Computed values

At the r²SCAN level, Ta4V3CrFe4 (P2/m, No. 10) shows a bulk modulus K of 251 GPa.